Calculated properties

formula  space group  system  functional  work function [eV]
Ta4Mn  I4/m  (110) surface, 15.3 Å film  PBEsol  4.14